DFT results

Crystal	Case	Method	Remark	Result
HCOOH* → COOH* + H* on acac-precovered Rh(111) (1.3 acac/nm²)	1.57 nm² cell, acac: acetylacetonate	r2SCAN+rVV10//rev-vdW-DF2	not checked against measurements; the slab's lower magnetic state isn't used	reaction energy (each species adsorbed separately) -0.84 eV
Cl loss from adsorbed CoCl2 to give CoCl* and Cl* on the Al/Co termination of CoAl(110) after preadsorption of 5.5 C2H5/nm²	0.91 nm² surface supercell	RPBE//rev-vdW-DF2	this method puts whole depositions too far uphill; the layer rearranges into a higher form than its reference, and a lower one may exist; the program warned about an electronic state; the search may have missed a lower arrangement of the layer	reaction energy (each species adsorbed separately) -0.99 eV
OH-terminated α-Al2O3(0001) with a bridging-OH coverage of 15.3 per nm²	reaction O-H* + O-Co(C5H5)* → (O)2Co* + CpH (later ligand exchange; following O-H* + CoCp2 → O-Co(C5H5)* + CpH; the grafted Co is bonded to one O and two OH of the surface), surface cell area 1.37 nm²	ωB97M-V//r2SCAN+rVV10	not checked against measurements; its electronic state is in doubt; the initial surface has a lower form; the reference surface isn't in its lowest form; the surface rearranged as it relaxed	reaction energy (to the separated products, at the best site found) 1.36 eV
otherwise H-covered Ge(001)-2×1	reaction F* + H* → HF(g) (recombinative desorption) at neighbouring atoms of two dimers in one row (Ge-F and Ge-H), 2.56 nm² cell	HSE06-D3(BJ)//r2SCAN+rVV10	not checked against measurements	reaction energy (to the separated products) 1.89 eV; reaction energy (to the adsorbed products, before desorption) 1.55 eV; desorption energy of the gaseous product 0.35 eV
normal-density amorphous SiO2 generated by bond switching	reaction Si-O + HBr → Si-Br + H-O of one molecule with one Si-O bond, lowest identified by screening such bonds	r2SCAN+rVV10	this method missed its lab check on reaction energies; the glass is a bond-switching model	reaction energy (from the free gas and the empty glass, negative if favourable) -0.12 eV
dissociation of adsorbed SiH2Cl2 into adsorbed SiHCl2 and H on the Co-covered, Si-terminated CoSi2(111) surface (5.4 Co nm⁻²)	1.12 nm² surface supercell	rev-vdW-DF2	not checked against measurements; an adsorbed state may be short-lived; it may split as it lands	reaction energy (each species adsorbed separately) -0.12 eV
B/P co-doped amorphous silica (3 B and 2 P per 14 Si, Si28B6P4O75 supercell)	reaction Si-O + CH3OH → Si-OCH3 + H-O of one molecule with one Si-O bond, attack on the Si of one SiO4 unit, at a 1.64 Å bond selected for a low-lying product, leaving O attached to 1 P and 1 Si at an angle of 137°	rev-vdW-DF2 on r2SCAN+rVV10 geometries	the same calculation in r2SCAN+rVV10 missed its lab check on reaction energies; the glass is a bond-switching model	reaction energy (from the free gas and the empty glass, negative if favourable) -0.58 eV
the reaction Al(N(CH3)2)2* + RuCl2(CO)3* → Al(N(CH3)2)2Cl* + RuCl(CO)3* on Al/Ru-terminated RuAl(110)	-	rev-vdW-DF2	this method puts whole depositions too far uphill	reaction energy (each species adsorbed separately) -1.17 eV
hexagonal La2O3(0001) with no adsorbates	etch step HCl(g) → Cl (on 2 La) + H (on 1 O), with the surface's La-O formed (HCl splitting its H-Cl bond, starting over La and O), 1.20 nm² supercell	HSE06-D3(BJ)//r2SCAN+rVV10	not checked against measurements	reaction energy (from the separated reactants to the product) -2.10 eV
dissociation of adsorbed SiH4 into SiH3* and H* on Ni-terminated δ-Ni2Si(100) (lattice parameters b < a < c) bearing 5.7 Cl atoms per nm²	1.05 nm² surface supercell	optB88-vdW//rev-vdW-DF2	not checked against measurements	reaction energy (each species adsorbed separately) -0.12 eV
hydroxylated monoclinic HfO2(-111), with 2.3 terminal OH and 2.3 bridging OH per nm²	reaction O-Hf(NMe2)3* + O3 → O-Hf(NMe2)2(NMeCH2-OOOH)* (oxidant's insertion; following O-H* + Hf(NMe2)4 → O-Hf(NMe2)3* + HNMe2; the grafted Hf is bonded to two O of the surface), 1.31 nm² cell	RPBE//r2SCAN+rVV10	not checked against measurements	reaction energy (from the separated reactants to the product, at the best site found) -1.59 eV
formation of Ta(HI)(NH)I4* from Ta(NH2)I5* on the N-terminated (10-11) facet of ε-phase TaN	-	r2SCAN+rVV10//rev-vdW-DF2	this method puts whole depositions too far uphill	reaction energy (each species adsorbed separately) 0.97 eV
dissociation step O2(a) → 2 O(a) over Ru(0001) with an adlayer of 5.9 CO per nm²	1.02 nm² surface supercell	rev-vdW-DF2	not checked against measurements; an adsorbed state may be short-lived	reaction energy (each species adsorbed separately) -3.57 eV
HCOOH* → COOH* + H* on acac-precovered Ir(111) (1.9 acac/nm²)	1.61 nm² cell, acac: acetylacetonate	RPBE//rev-vdW-DF2	not checked against measurements	reaction energy (each species adsorbed separately) -0.77 eV
the reaction CH3CHCHC* → CH2CHCHC* + H* on Co(0001)	-	rev-vdW-DF2	not checked against measurements	reaction energy (each species adsorbed separately) -0.28 eV
organosilica glass (SiCOH) with equimolar CH3 and Si (model composition Si22C22O33H66)	reaction Si-CH3 + HBr → Si-Br + CH4 of one molecule with one Si-CH3 bond, 1.85 Å bond selected for a low-energy activated complex, first shell of 2 O and 2 C for the attacked Si, 3 H and 1 Si for the leaving C, Si–C–neighbor angles 111°, 111°, 113°	PBE0-D3(BJ) on r2SCAN+rVV10 geometries	the same calculation in r2SCAN+rVV10 missed its lab check on reaction energies; the glass is a bond-switching model	reaction energy (from the free gas and the empty glass, with the by-product removed to the gas, negative if favourable) -1.12 eV
HF(ad) → F(ad) + H(ad) on the Al-terminated D0₂₃ ZrAl3(110) slab	-	RPBE//rev-vdW-DF2	not checked against measurements	reaction energy (each species adsorbed separately) -1.72 eV
the reaction CCHCHO* → CHCHC* + O* on Pt(111)	-	r2SCAN+rVV10//rev-vdW-DF2	not checked against measurements	reaction energy (each species adsorbed separately) 0.65 eV
zb-ZnS(110), bare	etch step *SH + *SH → *S + H2S(g) (H2S forming from SH and a neighbouring SH; once the site has reacted with 2 HBr), surface unit cell of 1.22 nm²	rev-vdW-DF2//r2SCAN+rVV10	not checked against measurements; other bonds change too; the initial surface may have a lower form	reaction energy (to the separated products, at the best site found) 0.63 eV
reaction cyclo[CH2CH2CHCHCH]* → CpH* + H* on Al/Cu-terminated η2-CuAl(001) (axes b < c < a)	-	RPBE//rev-vdW-DF2	not checked against measurements	reaction energy (each species adsorbed separately) 0.21 eV
reaction Al(hfac)Cl2* → AlCl2* + hfac* on Al/Cu-terminated θ-CuAl2(101)	hfac: hexafluoroacetylacetonate	r2SCAN+rVV10//rev-vdW-DF2	this method puts whole depositions too far uphill; the surface itself rearranges	reaction energy (each species adsorbed separately) 0.28 eV
reaction Mo((CH3)3CNH)((CH3)3CN)(NH2)* → Mo((CH3)3CNH2)((CH3)3CN)(NH)* on Mo/N-terminated β-Mo2N(001)	-	RPBE//rev-vdW-DF2	this method puts whole depositions too far uphill; the program warned about an electronic state	reaction energy (each species adsorbed separately) 0.29 eV
ZnSnO3 in the amorphous state	reaction Sn-O + HF → Sn-F + H-O of one molecule with one Sn-O bond, averaged over 3 representative bonds	PBE0-D3(BJ) on r2SCAN+rVV10 geometries	the same calculation in r2SCAN+rVV10 missed its lab check on reaction energies; a learned potential made the glass; the search is unsure in glasses with a metal; many such bonds gave no path; at some sites the attacked bond doesn't fully break; at some sites it includes a lasting rearrangement of the glass	reaction energy (from the free gas and the empty glass, negative if favourable) -0.11 eV
dissociation of Si3H8* into SiH3SiH2SiH2* and H* on the Si-terminated NbSi2(10-12) surface precovered with 13.7 Si atoms/nm²	1.53 nm² surface supercell	r2SCAN+rVV10//rev-vdW-DF2	not checked against measurements; the layer has a lower arrangement that the search missed	reaction energy (each species adsorbed separately) -1.12 eV
SiCl4(ads) → SiCl3(ads) + Cl(ads) on WSi2(112) (tetragonal, Si termination, O precoverage 2.4 nm⁻²)	1.24 nm² surface supercell	optB88-vdW//rev-vdW-DF2	not checked against measurements; the layer rearranges into a lower form than its reference; the surface itself rearranges; the layer has a lower arrangement that the search missed	reaction energy (each species adsorbed separately) -1.75 eV
cyclo[C(CHCH3)CHCHCHCH]* → cyclo[C(CHCH2)CHCHCHCH]* + H* on the Al-terminated (100) surface of NiAl	-	r2SCAN+rVV10//rev-vdW-DF2	not checked against measurements	reaction energy (each species adsorbed separately) -0.42 eV
otherwise clean Si(001)-(2×1) with rebonded SB step edges	reaction SiCl3* → SiCl2* + Cl* (decomposition of an adsorbed fragment; the group's Cl moves to a surface Si atom that is two bonds from its site, and its Si atom bonds to a surface Si atom that is bonded to its site) at two neighbouring rebonded atoms at a step's foot (Si-SiCl3 and Si-Cl), surface cell area 4.73 nm²	RPBE//r2SCAN+rVV10	not checked against measurements; a bare dimer is flat rather than buckled in some state; its electronic state is in doubt; the steps were kept buckled, though a level form with spins is lower in some methods	reaction energy -0.39 eV; reaction energy (to the product, at the best site found) -0.62 eV
Ta3N5 in the amorphous state	reaction Ta-N + H2 → Ta-H + H-N of one molecule with one Ta-N bond, bond selected as typical, Ta–N distance 2.18 Å, first shell of 6 N for the attacked Ta and 3 Ta for the leaving N, Ta–N–Ta angles involving the bond 92°, 95°	PBE0-D3(BJ) on r2SCAN+rVV10 geometries	the same calculation in r2SCAN+rVV10 missed its lab check on reaction energies; a learned potential made the glass; other bonds change too; the search is unsure in glasses with a metal; the attacked bond doesn't fully break	reaction energy (from the free gas and the empty glass, negative if favourable) 0.37 eV
loss of one H atom from adsorbed AlHF to the surface, forming AlF* and H*, on Al-terminated Ni2Al3(10-11)	-	r2SCAN+rVV10//rev-vdW-DF2	this method puts whole depositions too far uphill	reaction energy (each species adsorbed separately) -0.17 eV
reaction SiClN(CH3)2* → N(CH3)2* + SiCl* on Mo/Si-terminated tetragonal MoSi2(110)	-	optB88-vdW//rev-vdW-DF2	not checked against measurements	reaction energy (each species adsorbed separately) 0.38 eV
bare MgO(100)	etch step SF4(g) → F (on 1 Mg) + SF3 (on 2 Mg and 1 O), with the surface's Mg-O parted (SF4 breaking its S-F bond), 1.41 nm² cell	RPBE//r2SCAN+rVV10	not checked against measurements	reaction energy (from the separated reactants to the product) -0.07 eV
reaction of Mo(acac)2* with H* to form Mo(acac)* and Hacac* on the Mo(111) surface	Hacac: acetylacetone (enol), acac: acetylacetonate	optB88-vdW//rev-vdW-DF2	this method puts whole depositions too far uphill	reaction energy (each species adsorbed separately) 0.93 eV